Simulation summary

ordered ZrSn0.5Si0.5O4 (space group I-4m2), (100) facet, 3.4 Å thick film by DFT (PBE) → E_vac − E_VBM 6.62 eV
Si2CGe (space group P63mc), N-for-C substitution, site fraction 1/8 by DFT (r2SCAN) (remark: doubtful: it includes the strain energy of another functional's geometry) → substitutional energy 0.11 eV
Zr5Te4 (space group I4/m) by PET-OMAD-S (machine-learned potential) → formation energy per atom -0.92 eV/atom
HfTa4NbC6 (space group P2/m), B-for-C substitution (site 1 of 4), site fraction 1/12 by DFT (PBEsol) → electronic DOS in a window of about ±0.4 eV centered on the Fermi energy 0.306 states/eV per atom
TiSnS4 (space group P-3m1), Bi-for-S substitution (next to 3 Ti), -1.2% (0001) epitaxial strain, dopant fraction 1/16 by DFT-LDA (remark: doubtful) → net spin magnetisation per cell 0.218 μ_B, largest single-site spin moment (m_max) 0.051 μ_B
B1 lead selenide, (001) facet, 15.4 Å thick film by DFT (r2SCAN) → surface energy per unit area 0.24 J m⁻²
ordered Sn0.5Ge0.5S2 (space group I-4) by PBE+D3(BJ) → computed band-gap energy 2.08 eV
Fe3Co (space group Cmmm), (010) surface, 8.1 Å film by DFT (r2SCAN) → total magnetic moment per atom 2.55 μB/atom